DFT results

LiRuO3 [R-3c]
functional: PBEsol
average volume per atom: 9.5 Å^3/atom

La2NiTiO6 [R-3]
functional: PET-OMat-S (machine-learned potential)
remark: not the ground state
average volume per atom: 12.3 Å^3/atom

Sc5As3Se3 [Pmm2]
functional: PBEsol
average volume per atom: 28.8 Å^3/atom

Mg2Au2Ag3 [C2/m]
functional: PBEsol
average volume per atom: 17.0 Å^3/atom

NbIr3Al2 [P4/mmm]
functional: MACE-MPA-0 (machine-learned potential)
average volume per atom: 14.5 Å^3/atom

Co6HfGe4 [P-6m2]
functional: PBEsol
average volume per atom: 12.5 Å^3/atom

Mo3Rh [Pm-3n]
functional: PBEsol
average volume per atom: 14.9 Å^3/atom

AuSbTe [C2/m]
functional: PET-OMat-S (machine-learned potential)
average volume per atom: 28.7 Å^3/atom

In6Al3GaP10 [C2]
functional: SevenNet-0 (machine-learned potential)
average volume per atom: 24.0 Å^3/atom

MgRhCoSi [F-43m]
functional: PBEsol
average volume per atom: 12.2 Å^3/atom

scandium thiophosphate (ScPS4) [P-1]
functional: HSE06+D3
average volume per atom: 22.5 Å^3/atom

MoW6Al [C2/m]
functional: PET-MAD-S 1.6 (machine-learned potential)
average volume per atom: 15.7 Å^3/atom

MgRh2Al [P4/mmm]
functional: PET-OMAD-S (machine-learned potential)
average volume per atom: 13.8 Å^3/atom

V8Ru [I4/mmm]
functional: PBEsol
average volume per atom: 12.9 Å^3/atom

half-Heusler TiCoAs [F-43m]
functional: LDA
average volume per atom: 13.8 Å^3/atom

Ta8HfVB12 [C2/m]
functional: r2SCAN
average volume per atom: 10.6 Å^3/atom